{"compound": "monoclinic HgCu2SiS3Se", "space_group": "#8", "method": "HSE06", "calculated lowest direct bandgap [eV]": 1.460, "directionally averaged hole effective mass (harmonic mean) [m_0]": 0.425}
{"compound": "huntite (Mg3CaC4O12)", "system": "phosphorus at the oxygen position (P_{O}) (site 2 of 3), 1 in 24", "method": "PBEsol", "remark": "doubtful", "calculated maximum gap around the Fermi energy [eV]": 1.722}
{"compound": "Pt4CoZn3", "space_group": "Fmmm", "method": "r2SCAN", "magnetic moment [Bohr magnetons per atom]": 0.30}
{"compound": "cubic Ag5Y", "space_group": "#216", "system": "platinum at the silver position (Pt_{Ag}) (6-fold site), 1 in 20", "method": "PBEsol", "substitutional energy [eV]": -0.87}
{"compound": "Ti3Nb2W2N7", "space_group": "P3m1", "method": "vdW-DF3-opt2", "N(E) within ~0.4 eV of E_F [states/eV per atom]": 0.380}
{"compound": "orthorhombic SnHgAg2S2Se2", "space_group": "#42", "system": "tantalum at the tin position (Ta_{Sn}), 1 in 4", "method": "r2SCAN", "unit cell dimension a [Å]": 8.273, "unit-cell parameter b [Å]": 8.539, "c-axis length [Å]": 11.94, "average bond length at the dopant site (4 nearest neighbors) [Å]": 2.362, "ΔV/V (per-atom volumes) [%]": -0.130}
{"compound": "hexagonal Sn3Pt2", "space_group": "#194", "method": "vdW-DF3-opt2", "N(E) within ~0.4 eV of E_F [states/eV per atom]": 0.343}
{"compound": "monoclinic MoCaBa2O6(010) surface", "space_group": "#12", "system": "5.9 Å film", "method": "HSE06", "calculated band-gap energy [eV]": 3.79}
{"compound": "tetragonal SnRh2Y(100) surface", "space_group": "#139", "system": "4.5 Å film", "method": "r2SCAN+SOC", "remark": "doubtful: it includes the strain energy of another functional's geometry", "γ_surf [J m-2]": 1.08}
{"compound": "monoclinic calcium metavanadate", "space_group": "#12", "method": "mBJ", "calculated maximum gap around the Fermi energy [eV]": 3.737, "calculated highest occupied to lowest unoccupied eigenvalue gap [eV]": 3.737}
{"compound": "RuPd5Pt3", "space_group": "Imm2", "method": "LDA", "spin polarization around the Fermi energy [%]": 0.47}
{"compound": "CsAlTe2", "space_group": "C2/c", "method": "HSE06", "shortest interatomic distance [Å]": 2.622}
{"compound": "cubic RhKCs2F6(110) surface", "space_group": "#225", "system": "6.4 Å film", "method": "HSE06", "nearest-neighbor distance averaged over all atoms [Å]": 2.220, "extent of the slab's atomic coordinates along the surface normal [Å]": 5.362, "shortest interatomic distance [Å]": 1.950}
{"compound": "stibnite Sb2S3", "space_group": "Pnma", "system": "Ge substituting for S (2-fold site), 1 in 24", "experiment": "undoped Sb2S3 (Pnma): band gap = 1.78 eV (direct)", "method": "r2SCAN+rVV10", "calculated maximum gap around the Fermi energy [eV]": 0.966, "calculated highest occupied to lowest unoccupied eigenvalue gap [eV]": 0.966}
{"compound": "rhombohedral GaPd2La", "space_group": "#166", "method": "SCAN+rVV10", "N(E) within ~0.2 eV of E_F [states/eV per atom]": 0.503, "mean magnitude of the group velocity on the Fermi surface [10⁵ m/s]": 5.651}
{"compound": "tetragonal RuCaB", "space_group": "#129", "system": "neutral vacancy on the ruthenium sublattice (V_{Ru}), 24-atom cell", "method": "HSE06", "N(E) within ~0.4 eV of E_F [states/eV per atom]": 0.411}